Ti2Sr5N6 (C2/c), titanium self-interstitial, at the allowed chemical potentials that minimize its formation energy
functional: r²SCAN with HSE06 band edges
remark: further charges may be stable
defect formation energy ΔH_D,q (q = +4, E_F = E_V): -3.24 eV
defect formation energy ΔH_D,q (q = +3, E_F = E_V): -1.64 eV
defect formation energy ΔH_D,q (q = +2, E_F = E_V): 0.21 eV

AlYTeO6 (P-31c), p-type conduction
functional: HSE06+SOC
S (900 K, doping 1e+18 cm⁻³): 888 uV/K
S (900 K, doping 1e+19 cm⁻³): 689 uV/K
S (900 K, doping 1e+20 cm⁻³): 491 uV/K
S (900 K, doping 1e+21 cm⁻³): 294 uV/K

Sb(0001) (R-3m)/GeTe(11-20) (R3m)
functional: r²SCAN+rVV10 with HSE06 band edges
remark: this method failed a lab check: a barrier's change between two metals on one substrate
Φ_Bn: 0.27 eV
Φ_Bp: 0.33 eV

amorphous O-Si-N (36.4 at.% Si and 18.2 at.% N, balance O), silicon-on-oxygen antisite
functional: HSE06 hybrid DFT
remark: this method missed its lab check in oxides; a learned potential made the glass; HSE06 spreads holes too much in silica
standard deviation of the vertical +2 → +1 trap level above the valence band edge, taken over sites: 0.55 eV
standard deviation of the vertical +1 → 0 trap level above the valence band edge, taken over sites: 0.43 eV
standard deviation of the vertical 0 → +1 trap level above the valence band edge, taken over sites: 0.68 eV
standard deviation of the vertical -1 → 0 trap level above the valence band edge, taken over sites: 0.54 eV
standard deviation of the vertical -2 → -1 trap level above the valence band edge, taken over sites: 0.64 eV

Ti2CoAl (I4/mmm)
functional: r2SCAN meta-GGA
absolute value of eQV_zz/h at the aluminum nucleus: 0.156 MHz
Al NQR frequency ν_NQR (highest line): 0.046 MHz

Co10FeMn4Ge5 (R-3m)
functional: r²SCAN+SOC
MAE per unit volume: -0.0019 MJ/m³
anisotropy energy E_ani: -0.0002 meV per magnetic atom

MgYSb2 (P4/nmm)
functional: r²SCAN+rVV10
resistivity × MFP, worst axis: 144 ×10⁻¹⁶ Ω m²

CaCrAlO4 (Pnma), configurationally random alloy
functional: HSE06 hybrid DFT
calculated band gap: 4.90 eV

PuNCl (R-3m)
functional: r²SCAN+rVV10
⟨q_Bader⟩(Pu): 2.13 e
⟨q_Bader⟩(N): -1.46 e
⟨q_Bader⟩(Cl): -0.67 e

OsAcSi2 (P2_1/m)
functional: r2SCAN meta-GGA
EFG V_zz (Os): -11.1 ×10²¹ V/m²
asymmetry parameter of the electric field gradient at Os: 0.34
absolute value of eQV_zz/h at the osmium nucleus: 232 MHz
Os NQR frequency ν_NQR (highest line): 118 MHz

Ni6FeMn (P4/mmm)
functional: r²SCAN+SOC
Mn orbital magnetic moment (spin quantization axis along c): 0.013 μ_B
Fe orbital magnetic moment (spin quantization axis along c): 0.050 μ_B
orbital contribution to the Mn magnetic moment with spins oriented along the a axis: 0.014 μ_B
orbital contribution to the Fe magnetic moment with spins oriented along the a axis: 0.048 μ_B

MnLi2Br4 (Cmmm)
functional: r²SCAN+SOC
Mn orbital magnetic moment (spin quantization axis along c): 0.012 μ_B
orbital contribution to the Mn magnetic moment with spins oriented along the a axis: 0.013 μ_B